Within LAK, a 2D sheet of BiSbSe3 (remark: doubtful) is found to have an electron affinity (EA) of 4.73 eV.
A 2D sheet of AuBr was studied in vdW-DF, where its electron affinity (EA) equals 5.86 eV.
Within DFT (r2SCAN), a 2D sheet of CuCl2 (εyy = +3%, other strain components zero, y in-plane and ⊥ shortest lattice vector) (remark: doubtful) is found to have an electron affinity (EA) of 6.28 eV.
Within DFT-PBE, a 2D sheet of Cd2ZnCl6 is found to have an electron affinity (EA) of 3.95 eV.
A 2D sheet of MoW3Te8 was studied in LAK, where its electron affinity (EA) equals 3.66 eV.
A 2D sheet of Zn2PI (constrained to the Zn2PBr lattice) was studied in PBE0@PBE (remark: doubtful), where its electron affinity (EA) equals 1.78 eV.
A 2D sheet of InGaSe2 was studied in PBE0@PBE (remark: doubtful), where its electron affinity (EA) equals 3.89 eV.
Within DFT (r2SCAN), a 2D sheet of Sn2GeS6 is found to have an electron affinity (EA) of 5.33 eV.
A sheet of GeSnF2I2 was studied in DFT-PBEsol (remark: doubtful), where its electron affinity (EA) equals 4.55 eV.
Within DFT-PBEsol, a sheet of BiSb3Se3Te3 (remark: doubtful) is found to have an electron affinity (EA) of 4.39 eV.
Within PBE0@PBE, a 2D sheet of InTe is found to have an electron affinity (EA) of 3.52 eV.
Within DFT (r2SCAN), a 2D sheet of WMoS3Se (remark: doubtful) is found to have an electron affinity (EA) of 4.31 eV.